Calculated properties

| formula | symmetry | system | theory | remark | result |
|---|---|---|---|---|---|
| Ge2MgO6Sn | C2/c | - | PBEsol | - | volume 14.2 Å³ per atom |
| Al2In6P5Sb3 | Pm | neutral missing P atom (v_{P}) (site 4 of 5), 32-atom supercell, referenced to the pure elements | SevenNet-0 (machine-learned potential) | - | formation energy 1.51 eV |
| (11-20) Ge3RuSr surface | P63/mmc | 12.3 Å thick film | PBEsol | - | work function 4.19 eV |
| CFe2Ga2Y | P4/mmm | La on the Y site (La_{Y}), 1-in-4 replacement | OFR2 | doubtful: it includes the strain energy of another functional's geometry | substitution energy 0.37 eV |
| LaPt4Si4Th | C2/m | Ga on the Si site (Ga_{Si}) (site 2 of 2), 1-in-12 replacement | r²SCAN | - | density of states within about 0.4 eV of the Fermi level 0.468 states/eV per atom |
| AlB4N5 | Imm2 | As on the N site (As_{N}) (next to 3 B), 1-in-25 replacement | r²SCAN | doubtful: the cell isn't fully relaxed | calculated widest gap near the Fermi level 3.273 eV; calculated gap between filled and empty levels 3.273 eV |
| chalcopyrite copper gallium telluride | - | neutral interstitial Ga (Ga_{i}), 32-atom supercell, referenced to the pure elements | r²SCAN | - | formation energy 2.13 eV |
| Al6Fe5 | Immm | - | mBEEF | - | net magnetic moment 0.67 μB per atom |
| gamma-titanium aluminide | P4/mmm | vanadium on the Ti site, 1-in-16 replacement | HSE06 | - | density of states within about 0.4 eV of the Fermi level 0.567 states/eV per atom |
| Ti7CN6 | C2/m | - | r²SCAN | - | density of states within about 0.4 eV of the Fermi level 0.390 states/eV per atom |
| BrCsHgI2 | P21/m | - | HSE12 | - | calculated band gap 3.42 eV |
| Ba2BiO6Ta | R-3 | Re on the Ta site (Re_{Ta}), 1-in-4 replacement | PBEsol | - | substitution energy 5.60 eV |
| MoVS2Se2 | P-6m2 | - | HSE06 | - | density of states within about 0.4 eV of the Fermi level 0.153 states/eV per atom; spin polarisation near the Fermi level 24.97 %; largest spin moment on one atom 1.163 μB |
| VBr2 | P-3m1 | neutral He interstitial, 27-atom cell, V-rich | LDA | not the ground state; doubtful: it includes the strain energy of another functional's geometry | formation energy 0.16 eV |
| Cu5Ti | F-43m | vanadium on the Ti site, 1-in-4 replacement | r²SCAN | - | spin polarisation near the Fermi level 3.94 %; largest spin moment on one atom 2.318 μB |
| (100) Sn3Y5 surface | I4/mcm | 11.9 Å thick film | PBEsol | - | surface energy 1.21 J/m² |